Computed values

compound & functional & remark & Nb vacancy migration energy along [001] [eV] & Nb vacancy migration energy along [1$\bar{3}$0] [eV] & activation energy for Nb self-interstitial migration along [001] [eV] \\
\hline
Nb self-diffusion along the Σ5 (310)[001] symmetric tilt grain boundary in bcc Nb & RPBE & the same calculation in r2SCAN missed its lab check & 0.17 & 0.17 & 0.02 \\